We ran DFT (r2SCAN) on $\mathrm{Mo_{i}}$ in normal spinel Al$_{2}$MgO$_{4}$ (remark: this charge state isn't settled) and found that its distance from the Mo atom to its nearest neighbour, O (charge +6) is 1.83 Å, its distance from the Mo atom to its nearest neighbour, O (charge +5) is 1.83 Å, its distance from the Mo atom to its nearest neighbour, O (charge +4) is 2.00 Å, its distance from the Mo atom to its nearest neighbour, O (charge +3) is 2.04 Å, its distance from the Mo atom to its nearest neighbour, O (charge +2) is 2.11 Å and its distance from the Mo atom to its nearest neighbour, O (charge +1) is 2.16 Å.
When $\mathrm{Mo_{Zr}}$ in polar orthorhombic ZrO$_{2}$ is calculated with hybrid DFT (HSE06), the distance from the Mo atom to its nearest neighbour, O (charge -1) is 2.06 Å, the displacement of the Mo atom from the lattice site (charge -1) is 0.28 Å, the distance from the Mo atom to its nearest neighbour, O (charge -2) is 2.08 Å, the displacement of the Mo atom from the lattice site (charge -2) is 0.46 Å, the distance from the Mo atom to its nearest neighbour, O (charge -3) is 2.06 Å and the displacement of the Mo atom from the lattice site (charge -3) is 0.64 Å.
When Mo on Sn's site in α-SnO in P4/nmm is calculated with DD-RSH-CAM, the distance from the Mo atom to its nearest neighbour, O (charge +1) is 1.94 Å, the displacement of the Mo atom from the lattice site (charge +1) is 0.36 Å, the distance from the Mo atom to its nearest neighbour, O (charge 0) is 2.09 Å and the displacement of the Mo atom from the lattice site (charge 0) is 0.51 Å.
We ran DFT (r2SCAN) on $\mathrm{Mo_{Zr}}$ in TiZrPb$_{2}$O$_{6}$ in R3m (remark: this charge state isn't settled) and found that its distance from the Mo atom to its nearest neighbour, O (charge -4) is 2.09 Å and its displacement of the Mo atom from the lattice site (charge -4) is 0.13 Å.